Simulation summary

When Cd4 Se3 Sn1 Te2 (R3m) (on the lattice of Pb4SnSe3Te2) is calculated with GGA-PBEsol (remark: doubtful: a control may not isolate what it is meant to, or may not be quite as described; without LO-TO splitting), the highest zone-center phonon frequency is 143 cm-1.

When In1 Mo3 (P4/mmm) is calculated with PET-MAD-S 1.6 (machine-learned potential) (remark: doubtful: it relaxed to a cell whose proportions differ from the given one's by over 8%; without LO-TO splitting), the highest zone-center phonon frequency is 203 cm-1.

We ran GGA-PBEsol on Ag4 Ga1 In1 Mg2 (P4/mmm) (remark: without LO-TO splitting) and found that its highest zone-center phonon frequency is 244 cm-1.

When Bi2 Br1 La1 O4 (P4/mmm) (-0.8% uniaxial strain along [100]) is calculated with GGA-PBEsol (remark: without LO-TO splitting), the highest zone-center phonon frequency is 502 cm-1.

We ran r²SCAN on Cd4BeS4Se (R3m) (remark: without LO-TO splitting) and found that its highest zone-center phonon frequency is 614 cm-1.

We ran SOGGA on As2 B3 Ga1 Sb2 (Cm) (+2% uniaxial strain along [010]) (remark: without LO-TO splitting) and found that its highest zone-center phonon frequency is 636 cm-1.

We ran PET-OMat-S (machine-learned potential) on Nb4AsP3 (C2) (+0.75% biaxial strain in the (001) plane) (remark: without LO-TO splitting) and found that its highest zone-center phonon frequency is 373 cm-1.

We ran HSEsol on La1 Mg1 Ni2 P2 (P3̄m1) (remark: without LO-TO splitting) and found that its highest zone-center phonon frequency is 334 cm-1.